compound & symmetry & case & method & remark & result \\
\hline
Ba3BPO3 & P63/mmc & - & PBEsol & - & largest normal-mode wavenumber at the simulation cell's Brillouin-zone center 1190 cm⁻¹ \\
Cd3HgZn2Se6 & Cm & - & HSE06 & - & largest normal-mode wavenumber at the simulation cell's Brillouin-zone center 210.6 cm⁻¹ \\
CaPbHfZrO6 & Cm & - & HSE06 & - & largest normal-mode wavenumber at the simulation cell's Brillouin-zone center 798.9 cm⁻¹ \\
stannite Ag2ZnSnS4 & - & - & CHGNet 0.3.0 (machine-learned potential) & - & largest normal-mode wavenumber at the simulation cell's Brillouin-zone center 298.6 cm⁻¹ \\
VCrB4 & Pmmm & - & MACE-MPA-0 (machine-learned potential) & - & largest normal-mode wavenumber at the simulation cell's Brillouin-zone center 957.5 cm⁻¹; E_mix (ref. VB2 and CrB2, both P6/mmm) -19.56 meV per atom \\
SrH2SeS & P3m1 & - & r2SCAN+D3(BJ) & - & largest normal-mode wavenumber at the simulation cell's Brillouin-zone center 2670 cm⁻¹; E_mix (ref. SrH2S2 and SrH2Se2, both P-3m1) 1.169 meV per atom \\
Cd2ZnSe2Te & Imm2 & - & PBEsol & - & largest normal-mode wavenumber at the simulation cell's Brillouin-zone center 195.9 cm⁻¹ \\
Sc6Zn2CO & Fm-3m & - & r2SCAN & - & largest normal-mode wavenumber at the simulation cell's Brillouin-zone center 566.2 cm⁻¹ \\
Ag2HgGeTeS3 & Cm & - & r2SCAN & - & largest normal-mode wavenumber at the simulation cell's Brillouin-zone center 366.0 cm⁻¹; E_mix (ref. Ag2HgGeS4 and Ag2HgGeTe4, both I-42m) 11.75 meV per atom \\
ZnCd2S3 & Cmc21 & - & r2SCAN & - & largest normal-mode wavenumber at the simulation cell's Brillouin-zone center 315.4 cm⁻¹ \\
CsK2BiF6 & R3 & - & r2SCAN & - & largest normal-mode wavenumber at the simulation cell's Brillouin-zone center 437.6 cm⁻¹ \\
Cs2NaAlBr3F3 & Fmm2 & - & r2SCAN & - & largest normal-mode wavenumber at the simulation cell's Brillouin-zone center 773.2 cm⁻¹ \\
MgFe2O3 & C2/m & under 3 GPa & r2SCAN & not the ground state & largest normal-mode wavenumber at the simulation cell's Brillouin-zone center 546.1 cm⁻¹; largest local magnetic moment (spin contribution) 3.485 μ_B \\
Li4TiSnO6 & C2/m & - & rigid-ion Morse (force field) & - & largest normal-mode wavenumber at the simulation cell's Brillouin-zone center 755.2 cm⁻¹ \\
RbKAu2SeS & Amm2 & - & PBEsol & - & largest normal-mode wavenumber at the simulation cell's Brillouin-zone center 330.1 cm⁻¹; E_mix (ref. RbKAu2S2 and RbKAu2Se2, both Amm2) 4.796 meV per atom \\
ZrRhBi & F-43m & - & PBEsol & - & largest normal-mode wavenumber at the simulation cell's Brillouin-zone center 199.5 cm⁻¹ \\
Nb3Pd & Pm-3n & - & PBEsol & - & largest normal-mode wavenumber at the simulation cell's Brillouin-zone center 244.2 cm⁻¹; Voigt-Reuss-Hill Poisson ratio ν_VRH 0.335; polycrystalline P-wave velocity 5.662 km/s; shear sound speed (polycrystalline) 2.821 km/s; ΘD (elastic) 367.6 K \\
Sb3GaS4Te2 & Cm & - & rVV10 & - & largest normal-mode wavenumber at the simulation cell's Brillouin-zone center 274.6 cm⁻¹ \\
MgCd5Te6 & Pm & - & MACE-MPA-0 (machine-learned potential) & - & largest normal-mode wavenumber at the simulation cell's Brillouin-zone center 223.2 cm⁻¹; E_mix (ref. MgTe and CdTe, both R3m) 2.904 meV per atom \\
Ga2Te2S3 & C2/m & - & r2SCAN+D3(BJ) & - & largest normal-mode wavenumber at the simulation cell's Brillouin-zone center 335.4 cm⁻¹ \\
BaTiS3 & R-3c & - & PET-OMat-S (machine-learned potential) & - & largest normal-mode wavenumber at the simulation cell's Brillouin-zone center 399.7 cm⁻¹ \\
nadorite (PbSbO2Cl) & - & - & PBEsol & - & largest normal-mode wavenumber at the simulation cell's Brillouin-zone center 558.5 cm⁻¹ \\
In4AlAs2Sb3 & Cm & - & r2SCAN & - & largest normal-mode wavenumber at the simulation cell's Brillouin-zone center 307.4 cm⁻¹ \\
MnFePt2Ni4 & C222 & - & HSE06 & doubtful: the run may have ended in a false, metastable or unconverged electronic or spin state & largest normal-mode wavenumber at the simulation cell's Brillouin-zone center 348.7 cm⁻¹ \\